Computed values

PtNiCu6 (space group C2/m) by r2SCAN meta-GGA => density of states within about 0.2 eV of the Fermi level 0.391 states/eV per atom